{"formula": "Cs3CuRb2Sb2", "sg": "R-3m", "case": "neutral point defect V_Sb, 32-atom supercell", "xc": "HSE06 hybrid DFT", "calculated largest spacing between adjacent energy levels near the Fermi level [eV]": 0.647, "calculated energy separation between the highest filled and lowest empty states [eV]": 0.464, "net magnetic moment of the simulation cell (spin only) [μ_B]": 1, "highest spin magnetic moment among all atomic sites [μ_B]": 0.071}
{"formula": "Ag9In2Sr3", "sg": "C2/m", "case": "point defect Al_In, 1 of 4 replaced", "xc": "HSE06 hybrid DFT", "remark": "doubtful: it includes the strain energy of another functional's geometry", "substitution energy E_sub [eV]": 0.38}
{"formula": "AgAlPdPt", "sg": "P4mm", "case": "point defect Cd_Al, 1 of 8 replaced", "xc": "HSE06 hybrid DFT", "remark": "doubtful: it includes the strain energy of another functional's geometry", "substitution energy E_sub [eV]": 2.26}
{"formula": "BeMgO4Zn2 (100) surface", "sg": "I-42m", "case": "4.4-Å-thick slab", "xc": "r2SCAN meta-GGA", "calculated Eg^dir [eV]": 0.770}
{"formula": "AuCoS2 (11-20) surface", "sg": "P63/mmc", "case": "8.3-Å-thick slab", "xc": "SevenNet-l3i5 (machine-learned potential)", "γ_surf [J/m2]": 0.52}
{"formula": "Sr3LaTa2Fe2O12", "sg": "P1", "case": "F substituting for O (site 3 of 12), 8.33% F", "xc": "r2SCAN meta-GGA", "remark": "doubtful: two programs disagree under PBEsol", "density of states within about 0.4 eV of the Fermi energy [states/eV per atom]": 0.065, "spin polarisation in the vicinity of the Fermi level [%]": -100, "net magnetic moment of the simulation cell (spin only) [μ_B]": 8, "highest spin magnetic moment among all atomic sites [μ_B]": 3.557}
{"formula": "GaPtSc", "sg": "Pnma", "case": "point defect Zr_Sc, 1 of 8 replaced", "xc": "r2SCAN meta-GGA", "remark": "doubtful: the k-mesh, or the interpolation on it, may be too coarse", "unit-cell parameter a [Å]": 6.402}
{"formula": "Fr4IrO4", "sg": "C2/m", "case": "neutral Fr vacancy (4-fold site), 36-atom cell", "xc": "mBEEF", "remark": "not the ground state", "net magnetic moment of the simulation cell (spin only) [μ_B]": 11, "highest spin magnetic moment among all atomic sites [μ_B]": 1.547}
{"formula": "Li2H2Zn2C2SeO7", "sg": "Cm", "case": "close pair", "xc": "DFT (PBEsol)", "pair interaction energy E_int (negative values indicate attraction) [eV]": 0.015}
{"formula": "AmClO (100) surface", "sg": "P4/nmm", "case": "3.9-Å-thick slab", "xc": "r2SCAN meta-GGA", "remark": "doubtful: it includes the strain energy of another functional's geometry", "γ_surf [J/m2]": 0.43}
{"formula": "AgCrSe3Sr", "sg": "P21/m", "xc": "PET-OMat-S (machine-learned potential)", "K0 [GPa]": 49}
{"formula": "FeCo2InN", "sg": "P4/mmm", "xc": "HSE06 hybrid DFT", "highest spin magnetic moment among all atomic sites [μ_B]": 2.447}
{"formula": "Mo5Pt4 (110) surface", "sg": "I4/mmm", "case": "5.9-Å-thick slab", "xc": "r²SCAN+SOC", "density of states within about 0.2 eV of the Fermi energy [states/eV per atom]": 0.861}
{"formula": "HfNi4Pt", "sg": "F-43m", "case": "neutral point defect Hf_Ni, 24-atom supercell", "xc": "r2SCAN meta-GGA", "density of states within about 0.4 eV of the Fermi energy [states/eV per atom]": 0.826}
{"formula": "TaSnSe4", "sg": "C2/m", "case": "sheet, 2 layers", "xc": "rVV10", "density of states within about 0.2 eV of the Fermi energy [states/eV per atom]": 0.428}
{"formula": "In2Ir", "sg": "Fm-3m", "xc": "LAK", "density of states within about 0.4 eV of the Fermi energy [states/eV per atom]": 0.427}
{"formula": "CuNbTe2 (010) surface", "sg": "P21/m", "case": "3.8-Å-thick slab", "xc": "r²SCAN+SOC", "remark": "doubtful: it includes the strain energy of another functional's geometry", "γ_surf [J/m2]": 0.52}
{"formula": "CoRh2Ti", "sg": "C2/m", "xc": "DFT-LDA", "density of states within about 0.4 eV of the Fermi energy [states/eV per atom]": 1.115, "highest spin magnetic moment among all atomic sites [μ_B]": 0.000}
{"formula": "La2LuO6Sc (11-20) surface", "sg": "P3m1", "case": "7.4-Å-thick slab", "xc": "r2SCAN meta-GGA", "conduction band minimum below the vacuum level [eV]": 0.89}
{"formula": "AlCuPt2", "sg": "P4/mmm", "case": "point defect Sb_Cu, 1 of 8 replaced", "xc": "r2SCAN meta-GGA", "substitution energy E_sub [eV]": 1.65}
{"formula": "kesterite Cu2Se4SnZn", "case": "point defect Cr_Cu (site 1 of 2), 1 of 8 replaced", "xc": "DFT (PBEsol)", "substitution energy E_sub [eV]": 0.97}
{"formula": "C3Ti3V (001) surface", "sg": "Cmcm", "case": "6.5-Å-thick slab", "xc": "DFT (PBEsol)", "work function Φ [eV]": 4.17}
{"formula": "Sc4SrZn5 (110) surface", "sg": "P4/mmm", "case": "4.8-Å-thick slab", "xc": "HSE06 hybrid DFT", "density of states within about 0.2 eV of the Fermi energy [states/eV per atom]": 0.757}
{"formula": "Ba2Ga4In3Sn", "sg": "P-4m2", "case": "neutral point defect V_Ga (site 3 of 3), 30-atom supercell", "xc": "DFT (PBEsol)", "density of states within about 0.4 eV of the Fermi energy [states/eV per atom]": 0.359}